DFT results

| crystal | symmetry | functional | daylight through a 10 nm film [%] | width of hyperbolic range [eV] | mean interband ε2 from 800 to 2500 nm |
|---|---|---|---|---|---|
| CaAg<sub>3</sub> | P6<sub>3</sub>/mmc | r²SCAN | 54 | 0.00 | 37 |